{"formula": "delafossite copper indium oxide (11-20)", "sg": "#166", "case": "9.9 Å thick film", "xc": "DFT (r2SCAN)", "surface energy [J/m2]": 1.07}
{"formula": "Al3Zn (111)", "sg": "#221", "case": "13.9 Å thick film", "xc": "DFT (LDA)", "remark": "doubtful: it includes the strain energy of another functional's geometry", "surface energy [J/m2]": 0.94}
{"formula": "silica (010)", "sg": "#9", "case": "13.1 Å thick film", "xc": "DFT (LDA)", "remark": "doubtful: it includes the strain energy of another functional's geometry", "surface energy [J/m2]": 2.02, "observed": "SiO2 (amorphous): mean surface energy = 0.259 J/m² (296 K, heat of solution)"}
{"formula": "Hf3TiC2N2 (110)", "sg": "#99", "case": "11.4 Å thick film", "xc": "DFT (r2SCAN)", "surface energy [J/m2]": 1.60}
{"formula": "CoAuAs2S2", "sg": "P21", "case": "(100) surface, 17.6 Å film", "xc": "MACE-MPA-0 (machine-learned potential)", "surface energy [J/m2]": 0.59}
{"formula": "trigonal tellurium (10-11)", "case": "5.3 Å thick film", "xc": "DFT-PBE", "surface energy [J/m2]": 0.44}
{"formula": "SnPbSi4Ge6 (010)", "sg": "#8", "case": "12.2 Å thick film", "xc": "DFT-PBEsol", "surface energy [J/m2]": 1.07}
{"formula": "skutterudite rhodium triantimonide (110)", "case": "3.3 Å thick film", "xc": "DFT (r2SCAN)", "surface energy [J/m2]": 0.92}
{"formula": "Zn5SeTe4 (11-20)", "sg": "#160", "case": "6.4 Å thick film", "xc": "DFT (r2SCAN)", "surface energy [J/m2]": 0.34}
{"formula": "Pb2SSe (11-20)", "sg": "#156", "case": "4.2 Å thick film", "xc": "DFT (LDA)", "remark": "doubtful: it includes the strain energy of another functional's geometry", "surface energy [J/m2]": 0.35}
{"formula": "B2 PdCu (110)", "case": "18.8 Å thick film", "xc": "MEAM (force field)", "surface energy [J/m2]": 1.48}
{"formula": "Hf2NbN3 (001)", "sg": "#63", "case": "6.7 Å thick film", "xc": "DFT (LDA)", "remark": "doubtful: it includes the strain energy of another functional's geometry", "surface energy [J/m2]": 1.97}
{"formula": "ferroelectric lithium tantalate (11-20)", "case": "10.2 Å thick film", "xc": "DFT (LDA)", "surface energy [J/m2]": 1.59}
{"formula": "Ni2InBi (100)", "sg": "#31", "case": "6.0 Å thick film", "xc": "PW91", "remark": "doubtful: it includes the strain energy of another functional's geometry", "surface energy [J/m2]": 0.95}
{"formula": "CuPt-ordered InGaAs2", "sg": "R3m", "case": "(11-20) surface, 8.4 Å film", "xc": "DFT (LDA)", "remark": "doubtful: it includes the strain energy of another functional's geometry", "surface energy [J/m2]": 0.66}
{"formula": "CoCuGaAs (010)", "sg": "#31", "case": "11.5 Å thick film", "xc": "DFT-PBEsol", "remark": "doubtful: it includes the strain energy of another functional's geometry", "surface energy [J/m2]": 1.78}